Computed values

With HSE06, we obtain for In3NAsSb in Cm a volume per atom of 25.7 Å³ per atom.